First-principles data

We ran PBEsol on an Al atom occupying a Cu lattice site in Cu2SiTe4 (P-42m) (1 in 8) and found that its substitutional energy is -1.04 eV.